crystal; symmetry; theory; result
Co12 P7 Ti2; P-6; r²SCAN; "3d-projected local density of states at the Fermi level per eV per titanium atom 0.95; 3d-projected local density of states at the Fermi level per eV per cobalt atom 0.44; 3p-projected local density of states at the Fermi level per eV per phosphorus atom 0.12"
C2 La4 N5; C2/m; r²SCAN; formation energy -1.17 eV atom⁻¹
As4 Hf1 Pd4 Ti1 Zr1; Pm; r²SCAN; "mean Bader basin volume V_Bader of Hf 13.7 Å3; mean Bader basin volume V_Bader of Zr 13.9 Å3; mean Bader basin volume V_Bader of Ti 10.8 Å3; mean Bader basin volume V_Bader of Pd 18.2 Å3; mean Bader basin volume V_Bader of As 20.8 Å3"
Cd1 Cs1 I6 Np1; C2; r2SCAN+U; "cesium 5p occupation number per atom 6.0; band center ε_5p − E_VBM of occupied Cs states -7.92 eV; cadmium 4d occupation number per atom 10; band center ε_4d − E_VBM of occupied Cd states -8.10 eV; neptunium 6d occupation number per atom 1.8; neptunium 5f occupation number per atom 4.2"
CuHgSeCl; Pbam; r²SCAN; "calculated smallest direct gap 0.73 eV; calculated fundamental gap including spin–orbit effects 0.74 eV"
Ca1 Gd1 Li1 Se3; C2/m; r²SCAN; CBM effective mass 0.43 m_0
Nb2Co3Si Laves phase; -; r²SCAN; compression modulus 211 GPa
Sc6Mg5Ga; Cmmm; r²SCAN; "3d-projected local density of states at the Fermi level per eV per scandium atom 1.46; 4s-projected local density of states at the Fermi level per eV per gallium atom 0.009; 4p-projected local density of states at the Fermi level per eV per gallium atom 0.20"
Ag1 In2 Zn2; P4/mbm; r²SCAN; D(E_F) 0.30 per eV per atom
Cs1 Cu1 Te1; C2/m; r2SCAN+rVV10; energy separation between the two highest valence bands 0.69 eV
TlPd2F5; Imma; r²SCAN; "fluorine 2p occupation number per atom 5.6; band center ε_2p − E_VBM of occupied F states -5.08 eV"
As2 La4 S1 Sb1; Imma; r2SCAN+rVV10; "lanthanum 5d occupation number per atom 2.0; lanthanum 4f occupation number per atom 0.2; lanthanum 4f band centre (filled states only, Fermi level at zero) -2.09 eV; antimony 5s occupation number per atom 1.4; antimony 5s band centre (filled states only, Fermi level at zero) -9.03 eV; antimony 5p occupation number per atom 3.7"